Calculated properties

crystal & space group & system & theory & remark & surface energy σ [J/m²] \\
\hline
Ga2Al3AsSb4 & Cm & (010) surface, 8.6 Å film & DFT (PBEsol) & - & 0.60 \\
TiAuAl(11-20) surface & P6_3/mmc, hexagonal & film thickness 8.8 Å & HSE12s & doubtful: it includes the strain energy of another functional's geometry & 1.82 \\
BaSr(10-10) surface & P-3m1, trigonal & film thickness 14.7 Å & WC & doubtful: it includes the strain energy of another functional's geometry & 0.37 \\
NbFeNiGa(100) surface & I-4m2, tetragonal & film thickness 7.7 Å & DFT (PBEsol) & - & 2.50 \\